Calculated properties

1. thortveitite-type magnesium diarsenate in C2/m, (110) face, film 5.2 angstroms in thickness: DFT-PBE ionisation energy 7.64 eV
2. SSeSn, nanosheet, biaxial strain ε∥ = +2.4%: DFT-PBEsol (remark: doubtful) ionisation energy 6.28 eV
3. Al₂Ga₂SSeTe₂, nanosheet: PBEsol+D3 (remark: doubtful) ionisation energy 5.69 eV
4. CLi in Immm, (100) face, film 10.9 angstroms in thickness: optB88-vdW ionisation energy 6.10 eV
5. AgBrGaN in R3m, (112̄0) face, film 5.0 angstroms in thickness: DFT-HSE06 ionisation energy 6.15 eV
6. GeSi in Pmma, (100) face, 7.9 Å layer with hydrogen surface passivation: DFT-PBE ionisation energy 4.60 eV
7. MoTe₄W in Pmma, nanosheet, 1 ML: WC ionisation energy 4.79 eV
8. rhombohedral aluminum trifluoride, (101̄0) face, film 7.1 angstroms in thickness: HSE03 ionisation energy 11.30 eV